Simulation summary

Within HSE06, Nb on Hf's site next to Sn on Hf's site in monoclinic HfO2 (P21/c) (charge -2, spin 1/2, about C1 symmetry, nucleus: Nb with 7 O at 1.95 to 2.28 Å, part of the defect and with the most spin) (remark: transition-metal guests' couplings missed their lab check; much of the isotropic part may be the PAW potential's error; the PAW potential put a test molecule's isotropic part far off; the orbital term is left out, and may be large) is found to have a principal ⁹³Nb hyperfine value (smallest in size) of -133 MHz, a principal ⁹³Nb hyperfine value (middle in size) of -198 MHz, a principal ⁹³Nb hyperfine value (largest in size) of -472 MHz and a core-polarization part of the isotropic ⁹³Nb hyperfine coupling of -48.5 MHz.